Computed values

According to LAK on r2SCAN geometries, an O atom (bonded to 4 In; 3.74 Å from the defect) at interstitial H (charge +1; as a hydroxyl; nearest metals In at 2.9 Å, In at 2.9 Å, In at 2.9 Å, In at 3.1 Å and In at 3.1 Å) in amorphous In2O3 (a-In2O3) (remark: such values missed their lab check; a learned potential made the glass) has a ¹⁷O quadrupolar coupling constant C_Q of 2.40 MHz.